Calculated properties

- Mg2RhAl3 (space group P63/mmc): HISS+SOC density of electronic states g(E) within roughly 0.4 eV on either side of the Fermi level 0.301 states/eV per atom
- Ti3Ta3Al2C4 (space group P3m1): DFT-LDA density of electronic states g(E) within roughly 0.4 eV on either side of the Fermi level 0.316 states/eV per atom
- InPd$_9$Sb$_2$ (space group P$\bar{3}$m1), under +2.25% shear between [0001] and [1$\bar{1}$00]: HSE06 hybrid DFT density of electronic states g(E) within roughly 0.4 eV on either side of the Fermi level 0.258 states/eV per atom, strain energy per atom 1.273 meV atom⁻¹, shear component of the stress tensor 1.096 GPa
- W8Al3C (space group P422): rSCAN density of electronic states g(E) within roughly 0.4 eV on either side of the Fermi level 0.574 states/eV per atom
- CdMnSn (space group P4/nmm): rVV10 (remark: not the ground state) density of electronic states g(E) within roughly 0.4 eV on either side of the Fermi level 0.730 states/eV per atom, maximum local spin moment 3.337 μ_B
- Ga$_2$Ta (space group P4/mmm): sX-LDA density of electronic states g(E) within roughly 0.4 eV on either side of the Fermi level 0.447 states/eV per atom
- Mg2CoPtSb2 (space group P-4m2): DFT (PBEsol) density of electronic states g(E) within roughly 0.4 eV on either side of the Fermi level 0.629 states/eV per atom, highest Γ-point phonon frequency of the simulation cell 294.9 cm⁻¹
- Sc8LiMg3 (space group Cm): r²SCAN+D3(BJ) density of electronic states g(E) within roughly 0.4 eV on either side of the Fermi level 1.211 states/eV per atom, excess enthalpy over a mechanical mixture of Cmcm Sc$_2$Mg and Cmcm Sc$_2$Li 6.066 meV atom⁻¹
- MnFe2In3 (space group Cmmm): HSE06 hybrid DFT density of electronic states g(E) within roughly 0.4 eV on either side of the Fermi level 0.311 states/eV per atom, maximum local spin moment 4.241 μ_B
- Ni3Au3Pd2 (space group C222): HSE06 hybrid DFT density of electronic states g(E) within roughly 0.4 eV on either side of the Fermi level 0.253 states/eV per atom, DOS spin polarization near E$_F$ -8.39 %, highest Γ-point phonon frequency of the simulation cell 199.3 cm⁻¹, maximum local spin moment 1.031 μ_B
- Al$_6$NbRh$_4$Ta (space group I4/mmm): optB86b-vdW density of electronic states g(E) within roughly 0.4 eV on either side of the Fermi level 0.377 states/eV per atom, excess enthalpy over a mechanical mixture of P4/mmm NbRh$_2$Al$_3$ and P4/mmm TaRh$_2$Al$_3$ 1.949 meV atom⁻¹
- nine-layer rhombohedral barium ruthenium trioxide: r²SCAN+SOC (remark: doubtful: the average over energy may be far from the value at the Fermi level itself, and can even change the other way) density of electronic states g(E) within roughly 0.4 eV on either side of the Fermi level 0.581 states/eV per atom